| Compound | Symmetry | Theory | Calculated band gap Eg [eV] |
|---|---|---|---|
| BaWO4 | I41/amd | DFT-PBEsol | 4.45 |